First-principles data

Al2SnSi3O11 (P1) by rev-vdW-DF2 -> average volume per atom 13.6 Å³/atom
Ni4CoAu2In3 (Pm) by HSE06 -> average volume per atom 16.4 Å³/atom
LiCu2AgCl4 (I-4) by HSE06 -> average volume per atom 22.0 Å³/atom
Sn3GeS6SeTe (Cm) by PET-OMat-S (machine-learned potential) -> average volume per atom 24.9 Å³/atom
NpS (Fm-3m) by r²SCAN -> average volume per atom 21.7 Å³/atom
Ta5TiWCo5 (Cm) by MACE-MPA-0 (machine-learned potential) (remark: not the ground state; doubtful: it relaxed to a cell whose proportions differ from the given one's by over 8%) -> average volume per atom 14.6 Å³/atom
MgSnO3 (Cmcm) by PBEsol -> average volume per atom 10.9 Å³/atom
Cs2As2P (Fmmm) by PBEsol+D3(BJ) -> average volume per atom 34.9 Å³/atom